compound; symmetry; system; method; calculated band gap [eV]; measured
K2LuTlI6; R3, no. 146; -; HSE06 hybrid DFT; 4.1; -
HfMo2Si2C5; P3m1, no. 156; using the TiMo2Si2C5 cell parameters; HSE06 hybrid DFT; 0.0; -
ScHf3O2S2; P3m1, no. 156; -; HSE06 hybrid DFT; 0.0; -
HfZr3O8; I-42m; -; DFT (PBEsol); 4.1; -
BeZnSeTe; R3m, no. 160; uniaxial [1-100] strain of +1.5%; HSE06 hybrid DFT; 2.3; -
AlPt3; Pm-3m, no. 221; -; r2SCAN meta-GGA; 0.0; -
CsY2TlS4; P-6m2, no. 187; -; r2SCAN meta-GGA; 2.2; -
Pb3O4; Pbam, no. 55; uniaxial strain ∥ [010]: +4.5%, transverse dimensions constant; r²SCANh; 1.9; unstrained Pb3O4 (red lead, P42/mbc): band gap 2.14 eV